Q: What does r2SCAN+rVV10 give for triclinic C<sub>12</sub>H<sub>7</sub>NO<sub>3</sub> (P-1)?
A: The C 2p PDOS per atom integrated over occupied states is 2.7, the normalized first moment of the occupied C 2p projected density of states about the VBM is -4.71 eV, the H 1s PDOS per atom integrated over occupied states is 0.7, the normalized first moment of the occupied H 1s projected density of states about the VBM is -5.73 eV, the O 2p PDOS per atom integrated over occupied states is 4.3 and the normalized first moment of the occupied O 2p projected density of states about the VBM is -4.16 eV.

Q: What does r2SCAN give for hexagonal Hf<sub>3</sub>Rh<sub>2</sub>CuZn<sub>3</sub> (P-62m)?
A: The Zn 3d PDOS per atom integrated over occupied states is 9.9 and the occupied Zn 3d band center relative to the Fermi level is -7.32 eV.

Q: What does r2SCAN+rVV10 give for orthorhombic Ba<sub>4</sub>Sb<sub>2</sub>SiS<sub>11</sub> (Cmc2<sub>1</sub>)?
A: The S 3p PDOS per atom integrated over occupied states is 4.8 and the normalized first moment of the occupied S 3p projected density of states about the VBM is -2.68 eV.

Task: estimate the r2SCAN result for PdSb2O6 (P42/mnm).
Answer: Pd 4d PDOS per atom integrated over occupied states 8.4, normalized first moment of the occupied Pd 4d projected density of states about the VBM -2.38 eV, Sb 5s PDOS per atom integrated over occupied states 0.7, normalized first moment of the occupied Sb 5s projected density of states about the VBM -9.87 eV, Sb 5p PDOS per atom integrated over occupied states 1.1 and normalized first moment of the occupied Sb 5p projected density of states about the VBM -6.46 eV

Task: estimate the r2SCAN result for hexagonal InCr<sub>3</sub>Se<sub>3</sub> (P6<sub>3</sub>/m).
Answer: In 5s PDOS per atom integrated over occupied states 1.9, normalized first moment of the occupied In 5s projected density of states about the VBM -3.46 eV, In 5p PDOS per atom integrated over occupied states 1.0, Cr 3d PDOS per atom integrated over occupied states 4.9, normalized first moment of the occupied Cr 3d projected density of states about the VBM -1.67 eV and Se 4p PDOS per atom integrated over occupied states 4.6

Task: estimate the r2SCAN result for tetragonal Y<sub>2</sub>Rh<sub>4</sub>GaSi<sub>3</sub> (P-4m2).
Answer: Ga 4p PDOS per atom integrated over occupied states 2.1, occupied Ga 4p band center relative to the Fermi level -3.64 eV, Si 3p PDOS per atom integrated over occupied states 2.8 and occupied Si 3p band center relative to the Fermi level -3.81 eV

Task: estimate the r2SCAN result for GdTiO3Cl (C2/m).
Answer: O 2p PDOS per atom integrated over occupied states 4.9, normalized first moment of the occupied O 2p projected density of states about the VBM -1.80 eV, Cl 3p PDOS per atom integrated over occupied states 5.5 and normalized first moment of the occupied Cl 3p projected density of states about the VBM -1.66 eV

Q: What does r2SCAN give for Hf4Pd7Ga6 (Im-3m)?
A: The Hf 5d PDOS per atom integrated over occupied states is 2.9, the occupied Hf 5d band center relative to the Fermi level is -2.74 eV, the Pd 4d PDOS per atom integrated over occupied states is 9.1, the occupied Pd 4d band center relative to the Fermi level is -4.02 eV, the Ga 4s PDOS per atom integrated over occupied states is 1.1 and the occupied Ga 4s band center relative to the Fermi level is -7.07 eV.

Task: estimate the r2SCAN+rVV10 result for orthorhombic CsPbGaTe<sub>3</sub> (Cmcm).
Answer: Cs 5p PDOS per atom integrated over occupied states 6.0, normalized first moment of the occupied Cs 5p projected density of states about the VBM -8.85 eV, Pb 6s PDOS per atom integrated over occupied states 1.9, normalized first moment of the occupied Pb 6s projected density of states about the VBM -7.26 eV, Pb 6p PDOS per atom integrated over occupied states 1.8 and Ga 4s PDOS per atom integrated over occupied states 1.2

Task: estimate the r2SCAN+rVV10 result for hexagonal Rb<sub>2</sub>K<sub>3</sub>AuP<sub>2</sub> (P6<sub>3</sub>/mmc).
Answer: P 3p PDOS per atom integrated over occupied states 4.6 and normalized first moment of the occupied P 3p projected density of states about the VBM -1.19 eV

Q: What does r2SCAN+rVV10 give for monoclinic C<sub>3</sub>H<sub>4</sub>N<sub>4</sub>O (P2<sub>1</sub>/c)?
A: The C 2p PDOS per atom integrated over occupied states is 2.3, the normalized first moment of the occupied C 2p projected density of states about the VBM is -5.21 eV, the H 1s PDOS per atom integrated over occupied states is 0.6, the normalized first moment of the occupied H 1s projected density of states about the VBM is -6.99 eV, the O 2p PDOS per atom integrated over occupied states is 4.7 and the normalized first moment of the occupied O 2p projected density of states about the VBM is -2.37 eV.

Q: What does r2SCAN give for Cu2Au3Ga (Cmmm)?
A: The Ga 4p PDOS per atom integrated over occupied states is 2.5 and the occupied Ga 4p band center relative to the Fermi level is -4.53 eV.

Task: estimate the r2SCAN+rVV10 result for MoSAt (F-43m).
Answer: Mo 4d PDOS per atom integrated over occupied states 5.2, normalized first moment of the occupied Mo 4d projected density of states about the VBM -2.69 eV, S 3p PDOS per atom integrated over occupied states 4.3, normalized first moment of the occupied S 3p projected density of states about the VBM -3.99 eV, At 6p PDOS per atom integrated over occupied states 5.1 and normalized first moment of the occupied At 6p projected density of states about the VBM -3.17 eV

Task: estimate the r2SCAN result for cubic V<sub>6</sub>WGe (Pm-3).
Answer: Ge 4p PDOS per atom integrated over occupied states 3.2 and occupied Ge 4p band center relative to the Fermi level -3.71 eV

Q: What does r2SCAN give for tetragonal Ba<sub>2</sub>MgGa<sub>3</sub>Al<sub>4</sub> (P-4m2)?
A: The Ba 5p PDOS per atom integrated over occupied states is 5.9, the occupied Ba 5p band center relative to the Fermi level is -13.59 eV, the Ga 4s PDOS per atom integrated over occupied states is 1.1, the occupied Ga 4s band center relative to the Fermi level is -6.62 eV, the Ga 4p PDOS per atom integrated over occupied states is 2.6 and the occupied Ga 4p band center relative to the Fermi level is -2.79 eV.

Task: estimate the r2SCAN result for tetragonal La<sub>2</sub>MgZn<sub>4</sub>Ge<sub>3</sub> (P-4m2).
Answer: Ge 4s PDOS per atom integrated over occupied states 1.6, occupied Ge 4s band center relative to the Fermi level -9.28 eV, Ge 4p PDOS per atom integrated over occupied states 3.6 and occupied Ge 4p band center relative to the Fermi level -3.39 eV